DFT results

* Mo(CH3)Cl4(a) → MoCl4(a) + CH3(a) on the molybdenum (321) surface: RPBE//rev-vdW-DF2 (remark: only an estimate, as no saddle converged) activation barrier from the adsorbed reactant 0.59 eV